Si₂CGe [R3m], biaxial ε∥ = -1%, (0001) plane by GFN1-xTB (tight binding) => electronic density of states near the Fermi level (within about 0.2 eV) 0.142 states/eV per atom
TaAgP₂ [R3̄m] by DFT-LDA => electronic density of states near the Fermi level (within about 0.2 eV) 0.354 states/eV per atom, ⟨vF⟩ 3.938 10⁵ m/s
ZrLa₂Ba [P6̄m2] by TPSS => electronic density of states near the Fermi level (within about 0.2 eV) 1.446 states/eV per atom
WPtTe₄ [P2/m] by rev-vdW-DF2 => electronic density of states near the Fermi level (within about 0.2 eV) 0.620 states/eV per atom, Voigt–Reuss–Hill shear modulus 21.31 GPa, modulus of elasticity (Hill average) 54.75 GPa
Mo₃NbC₂N₂ [P3m1], biaxial ε∥ = +1.2%, (0001) plane by GGA-PBEsol => electronic density of states near the Fermi level (within about 0.2 eV) 0.286 states/eV per atom
Au5Sn [R32] by PBE+D3(BJ) => electronic density of states near the Fermi level (within about 0.2 eV) 0.280 states/eV per atom
CoRu [R3̄m] by GGA-PBE (remark: not the ground state) => electronic density of states near the Fermi level (within about 0.2 eV) 1.291 states/eV per atom, ⟨vF⟩ 4.280 10⁵ m/s, spin polarization around the Fermi energy -18.85 %, highest spin moment of any atom 1.075 Bohr magnetons
cubic perovskite NdAlO3 [Pm-3m], on the lattice of GdAlO3 by GGA-PBE => electronic density of states near the Fermi level (within about 0.2 eV) 1.363 states/eV per atom, spin polarization around the Fermi energy 100 %, highest spin moment of any atom 2.854 Bohr magnetons
RuCoNiAl3 [P4mm], on the lattice of RuIrNiAl3 by GGA-PBE => electronic density of states near the Fermi level (within about 0.2 eV) 0.430 states/eV per atom, spin polarization around the Fermi energy 8.79 %, highest spin moment of any atom 0.182 Bohr magnetons, direction-averaged ωp 3.942 eV, ωp (basal plane) 4.252 eV, ωp ∥ c 3.236 eV
antiperovskite ZnCNi₃, biaxial ε∥ = +2%, (001) plane by GGA-PBEsol => electronic density of states near the Fermi level (within about 0.2 eV) 0.815 states/eV per atom, strain-induced change in total energy 10.62 meV/atom, mean in-plane stress σ∥ (positive = tensile) 7.937 GPa
triniobium tin (Nb₃Sn) [Pm3̄m], +3.6% shear deformation between [001] and [110] by r2SCAN meta-GGA => electronic density of states near the Fermi level (within about 0.2 eV) 0.934 states/eV per atom, strain-induced change in total energy 6.104 meV/atom, τ 3.066 GPa
PdCo₂ [P3̄m1], under biaxial strain of -3% in the (0001) plane, other dimensions fixed by GGA-PBEsol => electronic density of states near the Fermi level (within about 0.2 eV) 0.775 states/eV per atom, ⟨vF⟩ 4.124 10⁵ m/s, spin polarization around the Fermi energy -54.35 %, highest spin moment of any atom 1.698 Bohr magnetons, strain-induced change in total energy 40.61 meV/atom, mean in-plane stress σ∥ (positive = tensile) -19.61 GPa